Simulation summary

HSE12s predicts that Cd incorporated on the Ag sublattice (next to 6 Ag and 6 Co) in Co$_5$Ag$_3$ (space group P1) (1 in 12) (remark: doubtful: the cells may be in different spin or electronic states, so their differences needn't come from the stated change) has a density of states within about 0.4 eV of the Fermi level of 0.229 states/eV per atom, a spin polarisation near the Fermi level of -10.75 %, a net spin moment of the cell of 43.19 μB and a largest spin moment on one atom of 2.390 μB.

rev-vdW-DF2 predicts that Bi substituting for Sb (site 1 of 2) in Ti11Sb5 (space group C2) (1 in 10) has a density of states within about 0.4 eV of the Fermi level of 1.075 states/eV per atom.

DFT (PBEsol) predicts that Ti3SiGe5 (space group C2) has a density of states within about 0.4 eV of the Fermi level of 0.443 states/eV per atom and an energy of mixing from TiSi2 and TiGe2 in the P6222 structure of 10.27 meV/atom.

HSE06 hybrid DFT gives MgGa5O8 (space group F-43m) a density of states within about 0.4 eV of the Fermi level of 0.074 states/eV per atom.

r2SCAN+rVV10 predicts that GaSn$_2$Sb (space group I$\bar{4}$2d) has a density of states within about 0.4 eV of the Fermi level of 0.063 states/eV per atom.

OFR2 predicts that Fe$_3$ZnAl$_4$ (space group P4/mmm) (remark: doubtful) has a density of states within about 0.4 eV of the Fermi level of 0.643 states/eV per atom, a spin polarisation near the Fermi level of 4.73 % and a largest spin moment on one atom of 2.076 μB.

vdW-DF2 predicts that ordered Hf$_{0.5}$Zr$_{0.5}$InN$_2$ (space group Imma) has a density of states within about 0.4 eV of the Fermi level of 0.200 states/eV per atom.

r2SCAN+SOC gives a neutral vacant La site (next to 4 Ag, 8 La and 1 Sr) in SrLa$_2$Ag (space group P4mm) (32-atom cell) a density of states within about 0.4 eV of the Fermi level of 1.130 states/eV per atom.

HSE06 hybrid DFT gives a neutral Ge-on-Mg antisite defect in MgLa$_2$Ge$_2$ (space group P4/mbm) (30-atom cell) a density of states within about 0.4 eV of the Fermi level of 0.287 states/eV per atom.

HSE06 hybrid DFT gives neutral He at an interstitial site in RuAgO$_4$ (space group C2/c) (24-atom cell) a density of states within about 0.4 eV of the Fermi level of 0.254 states/eV per atom.

r2SCAN-L gives Pb substituting for Si in Hf5Si3 (space group P63/mcm) (1 in 12) a density of states within about 0.4 eV of the Fermi level of 0.506 states/eV per atom.

WC gives Ca$_3$Pd$_2$Ag$_7$ (space group R$\bar{3}$m) a density of states within about 0.4 eV of the Fermi level of 0.411 states/eV per atom.

optB88-vdW gives Cu incorporated on the Mg sublattice in Mg$_2$AuIn (space group P4/mmm) (1 in 16) a density of states within about 0.4 eV of the Fermi level of 0.336 states/eV per atom.

HISS predicts that Ag substituting for Ta (11-fold site) in Ta5Si3 (space group Fmmm) (1 in 20) has a density of states within about 0.4 eV of the Fermi level of 0.243 states/eV per atom.

SG4 predicts that As substituting for S in Ti2N2S (space group P63/mmc) (1 in 6) has a density of states within about 0.4 eV of the Fermi level of 0.159 states/eV per atom.

r2SCAN meta-GGA gives Zn incorporated on the Ta sublattice in WC-type TaN (1 in 18) a density of states within about 0.4 eV of the Fermi level of 0.193 states/eV per atom.

BEEF-vdW gives Au$_2$Cu$_3$InSn$_6$ (space group Cm) a density of states within about 0.4 eV of the Fermi level of 0.362 states/eV per atom.

WC predicts that gamma2-Mn5Al8 (space group R3m) has a density of states within about 0.4 eV of the Fermi level of 0.763 states/eV per atom, a spin polarisation near the Fermi level of -8.76 % and a largest spin moment on one atom of 2.558 μB.

r2SCAN meta-GGA predicts that a neutral vacant Cr site (site 1 of 2) in Cr$_2$TiZr$_2$N$_5$ (space group R3m) (40-atom cell) (remark: not the ground state; doubtful: the cell isn't fully relaxed) has a density of states within about 0.4 eV of the Fermi level of 0.259 states/eV per atom, a spin polarisation near the Fermi level of -22.14 %, a net spin moment of the cell of 16.41 μB and a largest spin moment on one atom of 2.396 μB.

r2SCAN-L gives Ag substituting for Pd (site 2 of 2) in Ca2Pd (space group P31m) (1 in 9) a density of states within about 0.4 eV of the Fermi level of 0.522 states/eV per atom.

r2SCAN meta-GGA gives Hf substituting for Zr in Y4ZrSi3 (space group P-31m) (1 in 4) a density of states within about 0.4 eV of the Fermi level of 0.654 states/eV per atom.

HSE06 hybrid DFT gives a neutral vacant Zr site (site 2 of 2) in ScHfZr$_6$ (space group P$\bar{6}$m2) (24-atom cell) a density of states within about 0.4 eV of the Fermi level of 0.728 states/eV per atom.

r2SCAN+SOC predicts that a neutral vacant Pd site (site 1 of 2) in Nb$_{12}$Pd$_3$In (space group Pmmm) (32-atom cell) has a density of states within about 0.4 eV of the Fermi level of 1.037 states/eV per atom.

DFT (PBEsol) predicts that AuAg$_2$SiSe$_4$ (space group I$\bar{4}$2m) has a density of states within about 0.4 eV of the Fermi level of 0.463 states/eV per atom.